Q: What does r²SCAN give for a Ga atom (bonded to 4 O; to 5 O without the defect; 3.34 Å from the defect) at interstitial H (charge +1; as a hydroxyl; nearest metals Ga at 2.4 Å, Zn at 2.4 Å, Ga at 2.6 Å, Ga at 3.1 Å and Ga at 3.3 Å) in gallium zinc oxide (amorphous, 2 Ga per 1 Zn) (remark: such values missed their lab check; a learned potential made the glass; the sign means little, as η is near 1)?
A: The gallium-71 quadrupolar coupling C_Q is -6.4 MHz and the quadrupolar asymmetry parameter ηQ is 0.91.

Q: What does LAK on r²SCAN geometries give for a Ga atom (bonded to 5 O; 3.72 Å from the defect) at interstitial H (charge -1; as a hydroxyl; nearest metals Zn at 2.5 Å, In at 2.6 Å, In at 2.7 Å, In at 2.7 Å and In at 2.7 Å) in amorphous InGaZnO4 (cooled at 3 K/ps) (remark: such values missed their lab check; a learned potential made the glass; metals trap two of the electrons, and in HSE06 such forms are almost never as stable as charge +1; includes a lasting rearrangement of the glass)?
A: The gallium-71 quadrupolar coupling C_Q is 22.8 MHz.

Task: estimate the HSE06 on r²SCAN geometries result for a Ga atom (bonded to 5 O; 2.57 Å from the defect) at an O vacancy (charge 0; the missing O was bonded to 1 In, 1 Ga and 2 Zn; nearest metals In at 1.7 Å, Zn at 1.9 Å, Zn at 2.2 Å, Ga at 2.6 Å and In at 3.6 Å) in amorphous In-Ga-Zn-O (In:Ga:Zn = 3:2:1) (remark: such values missed their lab check; a learned potential made the glass; includes a lasting rearrangement of the glass).
Answer: gallium-71 quadrupolar coupling C_Q -16.5 MHz

Task: estimate the LAK on r²SCAN geometries result for a Ga atom (bonded to 4 O; 3.35 Å from the defect) at interstitial H (charge +1; as a hydroxyl; nearest metals Zn at 2.3 Å, Ga at 2.6 Å, Ga at 2.6 Å, Zn at 2.6 Å and Zn at 2.7 Å) in amorphous Ga-Zn oxide (Ga:Zn = 1:1) (remark: such values missed their lab check; a learned potential made the glass).
Answer: gallium-71 quadrupolar coupling C_Q 12.5 MHz

Task: estimate the HSE06 on r²SCAN geometries result for a Ga atom (bonded to 4 O; 3.61 Å from the defect) at an O vacancy (charge 0; the missing O was bonded to 3 Ga; nearest metals Ga at 1.4 Å, Ga at 1.6 Å, Ga at 2.6 Å, Ga at 3.3 Å and Ga at 3.3 Å) in gallium zinc oxide (amorphous, 5 Ga per 1 Zn) (remark: such values missed their lab check; a learned potential made the glass; includes a lasting rearrangement of the glass; the sign means little, as η is near 1).
Answer: gallium-71 quadrupolar coupling C_Q -13.0 MHz

Task: estimate the r²SCAN result for a Ga atom (bonded to 5 O; 3.62 Å from the defect) at an O vacancy holding one H (charge -1; as H on metal; the missing O was bonded to 1 In, 2 Ga and 1 Zn; nearest metals In at 1.6 Å, Ga at 2.0 Å, Ga at 2.1 Å, Zn at 2.7 Å and Ga at 3.5 Å) in amorphous In-Ga-Zn-O (In:Ga:Zn = 2:3:1) (remark: such values missed their lab check; a learned potential made the glass; it may ionize in a larger cell; metals trap two of the electrons, and in HSE06 such forms are almost never as stable as charge +1).
Answer: gallium-71 quadrupolar coupling C_Q 9.6 MHz and quadrupolar asymmetry parameter ηQ 0.17

Task: estimate the HSE06 on r²SCAN geometries result for a Ga atom (bonded to 4 O; 2.99 Å from the defect) at an O vacancy with two H 3.9 and 4.1 Å away (charge 0; as two H on metals; the missing O was bonded to 3 Ga; the metals nearest to the vacant site are Ga at 2.1 Å, Ga at 2.1 Å, Ga at 2.8 Å, Ga at 2.9 Å and Ga at 2.9 Å) in indium gallium oxide (amorphous, 1 In per 5 Ga) (remark: such values missed their lab check; a learned potential made the glass; includes a lasting rearrangement of the glass).
Answer: gallium-71 quadrupolar coupling C_Q 22.3 MHz

Task: estimate the HSE06 on r²SCAN geometries result for a Ga atom (neighbours O at 1.84, 1.86 and 1.94 Å; H at 1.58 Å; nearest metal Ga at 3.09 Å; 1.58 Å from the defect) at an O vacancy holding one H (charge +1; as H on metal; the missing O was bonded to 2 Ga and 1 Zn; nearest metals Ga at 1.7 Å, Ga at 2.2 Å, Zn at 2.7 Å, Ga at 2.9 Å and Ga at 3.5 Å) in amorphous In-Ga-Zn-O (In:Ga:Zn = 1:4:1) (remark: such values missed their lab check; a learned potential made the glass; the sign means little, as η is near 1).
Answer: gallium-71 quadrupolar coupling C_Q -21.4 MHz and quadrupolar asymmetry parameter ηQ 0.95

Q: What does r²SCAN give for a Ga atom (with a share of the trapped electrons; neighbours O at 1.89, 1.95 and 2.01 Å; nearest metal In at 2.78 Å; 1.53 Å from the defect) at an O vacancy (charge 0; the missing O was bonded to 3 Ga; nearest metals Ga at 1.5 Å, In at 2.2 Å, Ga at 2.8 Å, Ga at 2.9 Å and Ga at 3.4 Å) in indium gallium oxide (amorphous, 1 In per 2 Ga) (remark: such values missed their lab check; a learned potential made the glass)?
A: The gallium-71 quadrupolar coupling C_Q is 23.7 MHz and the quadrupolar asymmetry parameter ηQ is 0.55.

Q: What does r²SCAN give for a Ga atom (bonded to 5 O; 3.64 Å from the defect) at interstitial H (charge -1; as H on metal; nearest metals Zn at 1.6 Å, In at 1.9 Å, Ga at 3.4 Å, Zn at 3.5 Å and Zn at 3.5 Å) in amorphous In-Ga-Zn-O (In:Ga:Zn = 2:1:2) (remark: such values missed their lab check; a learned potential made the glass; usually not the lowest form at this charge)?
A: The gallium-71 quadrupolar coupling C_Q is -23.4 MHz and the quadrupolar asymmetry parameter ηQ is 0.73.

Q: What does r²SCAN give for a Ga atom (bonded to 5 O; 2.48 Å from the defect) at an O vacancy (charge +2; the missing O was bonded to 3 Ga; nearest metals Ga at 2.2 Å, Ga at 2.5 Å, Ga at 2.5 Å, Ga at 3.0 Å and Ga at 3.6 Å) in amorphous Ga2O3 (remark: such values missed their lab check; a learned potential made the glass; the sign means little, as η is near 1)?
A: The gallium-71 quadrupolar coupling C_Q is 12.4 MHz and the quadrupolar asymmetry parameter ηQ is 0.90.

Q: What does r²SCAN give for a Ga atom (bonded to 4 O; to 5 O without the defect; 2.27 Å from the defect) at an O vacancy (charge +2; the missing O was bonded to 1 In, 2 Ga and 1 Zn; nearest metals Ga at 2.1 Å, Ga at 2.3 Å, In at 2.7 Å, Ga at 3.0 Å and Zn at 3.0 Å) in amorphous In-Ga-Zn-O (In:Ga:Zn = 2:1:1) (remark: such values missed their lab check; a learned potential made the glass; includes a lasting rearrangement of the glass)?
A: The gallium-71 quadrupolar coupling C_Q is 26.1 MHz and the quadrupolar asymmetry parameter ηQ is 0.23.

Q: What does r²SCAN give for a Ga atom (neighbours O at 1.84, 1.88 and 1.92 Å; H at 1.53 Å; nearest metal In at 3.15 Å; 1.53 Å from the defect) at an O vacancy holding two H (charge 0; as two H on metals; the missing O was bonded to 1 In and 2 Ga; nearest metals Ga at 2.0 Å, Ga at 2.1 Å, In at 2.4 Å, In at 2.9 Å and Ga at 3.6 Å) in indium gallium oxide (amorphous, 2 In per 1 Ga) (remark: such values missed their lab check; a learned potential made the glass)?
A: The gallium-71 quadrupolar coupling C_Q is -28.0 MHz and the quadrupolar asymmetry parameter ηQ is 0.57.

Task: estimate the HSE06 on r²SCAN geometries result for a Ga atom (bonded to 4 O; 3.96 Å from the defect) at an O vacancy holding one H (charge +1; as H on metal; the missing O was bonded to 1 In and 2 Ga; nearest metals Ga at 1.6 Å, In at 2.2 Å, Ga at 2.8 Å, In at 3.4 Å and Ga at 3.6 Å) in indium gallium oxide (amorphous, 1 In per 1 Ga) (remark: such values missed their lab check; a learned potential made the glass; includes a lasting rearrangement of the glass).
Answer: gallium-71 quadrupolar coupling C_Q -12.4 MHz